At the r²SCAN+rVV10 level, hexagonal LaTlSe2 [P63/mmc, hexagonal] shows an electron effective mass for density of states calculations of 3.48 m_0, an electron effective mass in the lightest direction of 1.02 m_0, an electron effective mass in the heaviest direction of 1.59 m_0, a CB to CB+1 separation ΔE at the CBM k-point of 0.20 eV, a hole density-of-states effective mass of 0.40 m_0 and a hole effective mass in the lightest direction of 0.29 m_0.
At the r²SCAN+rVV10 level, trigonal thallium selenite (Tl2SeO3) [P-3, trigonal] shows an electron effective mass for density of states calculations of 2.53 m_0, an electron effective mass in the lightest direction of 0.59 m_0, an electron effective mass in the heaviest direction of 0.95 m_0, a CB to CB+1 separation ΔE at the CBM k-point of 0.76 eV, a hole density-of-states effective mass of 0.96 m_0 and a hole effective mass in the lightest direction of 0.33 m_0.